Computed values

Q: What does GGA-PBE give for Mn2B2C (Cmcm)?
A: The maximum site-projected spin moment is 2.880 μB.